According to DFT-PBEsol, HfZrO4 (space group P2/c) has a volume of 14 Å^3/atom.
At the DFT-PBEsol level, ordered Mg0.2Zn0.8S0.2Se0.8 (space group R3m) (under 3 GPa) shows an εs of 9.
At the DFT-HSE06 level, Zr5NbAu2 intermetallic (space group P-4m2) shows a volume of 20 Å^3/atom.
According to DFT-PBEsol, ordered Ga0.5Al0.5P0.75Sb0.25 (space group P3m1) has a C44 of 32.13 GPa, a Poisson's ratio (Hill) of 0.281, a hardness (Vickers, empirical estimate) of 5.744 GPa, a polycrystalline longitudinal sound velocity of 5.722 km s⁻¹, a transverse sound velocity vt of the polycrystalline aggregate of 3.158 km s⁻¹ and an elastic Debye temperature θD of 372.7 K.